Within rev-vdW-DF2, an ordered monolayer of the thiol C8H18S (R-SH → RS* + ½ H2, R = octyl) on clean Mo(110) single-crystal surface (Γ = 3.58 molecules nm⁻², 1/cell) (remark: this kind of calculation missed its lab check; such changes were mostly too negative) is found to have a change in work function after coating (Δφ) of -1.60 eV. The reaction NH2* + HCOOH → O2CH* + NH3 (surface group's replacement) on NH$_2$/NH-terminated β-Si$_3$N$_4$(10$\bar{1}$0) (4.5 NH$_2$ nm⁻², 4.5 NH nm⁻²) (lateral cell area of 1.32 nm²) was studied in HSE06-D3(BJ)//r²SCAN+rVV10 (remark: not checked against measurements; a barrierless path may exist), where its barrier height referenced to the adsorbed state equals 1.06 eV, its relative energy of the transition state (zero = separated reactants) equals 0.13 eV and its reverse activation barrier measured from the adsorbed final state equals 1.04 eV. Within RPBE ΔSCF on r²SCAN+rVV10 geometries, a C atom (bonded to O, and to Ru of the surface) of intact adsorbed CO on uncovered (0001) face of ruthenium (at a coverage of 0.99/nm²) is found to have a C 1s core-electron binding energy (CEBE) from E$_F$ on a scale anchored to one measured line of 285.44 eV. A Zn atom (bonded to 4 O and 1 H; to 5 O without the defect; 2.07 Å from the defect) at an O vacancy holding one H (charge +1; as H on metal; the missing O was bonded to 1 Ga and 3 Zn; nearest metals Ga at 1.7 Å, Zn at 2.1 Å, Zn at 2.4 Å, Zn at 2.8 Å and Zn at 3.3 Å) in amorphous phase of In-Ga-Zn-O with 1:3:6 cation stoichiometry was studied in HSE06 on r²SCAN geometries (remark: such values missed their lab check; a learned potential made the glass), where its C_Q (e²qQ/h) of ⁶⁷Zn equals 29.0 MHz. An O atom (bonded to 1 In, 1 Ga and 1 Zn; 2.73 Å from the defect) at an O vacancy holding two H (charge +2; as one H on metal and a hydroxyl; the missing O was bonded to 2 In and 2 Ga; nearest metals Ga at 1.8 Å, Ga at 2.2 Å, In at 2.4 Å, In at 2.5 Å and Zn at 3.5 Å) in amorphous phase of In-Ga-Zn-O with 4:2:3 cation stoichiometry was studied in HSE06 on r²SCAN geometries (remark: such values missed their lab check; a learned potential made the glass), where its electric quadrupole coupling constant C_Q of the O-17 nucleus equals 5.47 MHz. the gas-phase reaction Pd(MeCp)(allyl) → Pd(allyl) + MeCp was studied in a collision-limit estimate on r²SCAN-D4//PBE0-D3(BJ) (remark: not checked against measurements), where its log10 of the upper-bound first-order rate constant (s⁻¹) in the high-pressure limit at 200 °C equals -13.4, its log10 of the upper-bound first-order rate constant (s⁻¹) in the high-pressure limit at 300 °C equals -7.5 and its log10 of the upper-bound first-order rate constant (s⁻¹) in the high-pressure limit at 400 °C equals -3.3. Within r²SCAN+rVV10, one Ne atom in hydrogenated a-Si containing 10 atomic percent hydrogen (represented by H$_{12}$Si$_{108}$) (most stable site in a single supercell, center 2.27 Å from the nearest unperturbed host atom, shortest guest–host distance d(Ne–H) = 2.35 Å, static) (remark: a learned potential made the glass) is found to have a largest harmonic wavenumber of the guest species with the host immobilized of 140 cm-1, a rigid-host harmonic frequency ω of guest mode 2 (in descending order of frequency) of 50 cm-1 and a 3rd highest harmonic frequency from the guest-only partial Hessian of 40 cm-1. Within LAK on r²SCAN geometries, an O atom (bonded to 1 In and 3 Zn; 3.37 Å from the defect) at interstitial H (charge +1; as a hydroxyl; nearest metals Ga at 2.5 Å, Zn at 2.6 Å, Zn at 2.6 Å, Ga at 2.7 Å and In at 2.7 Å) in amorphous phase of In-Ga-Zn-O with 1:1:2 cation stoichiometry (remark: such values missed their lab check; a learned potential made the glass) is found to have an electric quadrupole coupling constant C_Q of the O-17 nucleus of 2.51 MHz. gaseous P(vinyl)2 (name: divinylphosphorus) was studied in CCSD(T)//ωB97X-D3(BJ) (remark: not checked against measurements), where its first vertical ionization energy equals 7.52 eV, its ionization energy (adiabatic) equals 7.47 eV, its vertical EA equals 1.21 eV, its adiabatic electron affinity EA_ad equals 1.36 eV and its vertical electron detachment energy of the anion equals 1.38 eV. Within HSE06, incorporated water (one molecule, as H2O or two hydroxyls) in low-density InGaZnO$_4$ glass (ρ = 5.53 g·cm⁻³) (at a site beside a void where it rests at charge 0 as two hydroxyls, with O bonded to Ga at 1.97 Å, Zn at 2.01 Å, and O bonded to Ga at 1.90 Å, Ga at 1.91 Å) (remark: a learned potential made the glass; not checked against measurements, and a related check on crystals missed; one site in one model; includes a lasting rearrangement of the glass) is found to have a reaction energy for dissociation of the molecule into two hydroxyls of -0.29 eV. Within PBE0-D3(BJ)/SMD//B3LYP-D4 with no outer waters, the aqueous conversion of [Cu(CN)(H2O)3] (roughly tetrahedral, singlet, ligand bound by 1 C) to [Cu(CN)(H2O)2] (trigonal planar, singlet, ligand bound by 1 C) (balanced by liquid water; ligand, in any protonation state: cyanide) (remark: not checked against measurements) is found to have a ΔG⦵ at 25 °C of -7.7 kJ mol⁻¹. Within ωB97M-V//ωB97X-D3(BJ), the gas-phase dissociation Zn(CH2SiMe3)Cl⁻ → ZnCl⁻ + CH2SiMe3 (remark: not checked against measurements) is found to have a 0 K dissociation energy of 1.48 eV. an O vacancy near the interface of Hf$_{0.5}$Zr$_{0.5}$O$_2$/SiO$_2$ on Si(001) (4.6 Å into the amorphous Hf0.5Zr0.5O2 from interface 2, the first interface of SiO2 with Hf0.5Zr0.5O2, total charge +1, reaction: H in the O vacancy → the vacancy + H on a nearby anion) was studied in r2SCAN (remark: one path at one site in one model; an end point may not be fully relaxed; the end differs between HSE06 and r2SCAN; not checked against measurements), where its activation energy of the reverse reaction equals 0.31 eV. Within ωB97M-V//ωB97X-D3(BJ), the EI fragmentation TeO(OH)$_2$ + e⁻ → [OH]⁺ + TeO(OH) + 2e⁻ (gas phase) (remark: not checked against measurements) is found to have a thermochemical threshold at 0 K of 16.13 eV. Within RPBE on r²SCAN geometries, vacancy-mediated Zn diffusion in cubic HfN (Fm$\bar{3}$m) (substitutional on the N site, paired with V_N) (remark: not checked against measurements; activation energies built on it missed their lab check) is found to have an activation energy for migration in three dimensions of 3.25 eV and an E$_{saddle}$,max (solute hops) − E$_{min}$ (solute–vacancy pair) of 3.25 eV. Within HSE06, Cr$_{i}$ diffusion in m-HfO$_2$ (path: the lowest for long-range travel along one line, charge +3) (remark: a rival form or path lies close; not checked against measurements) is found to have a migration volume (positive if pressure raises the barrier) of 8.0 Å3.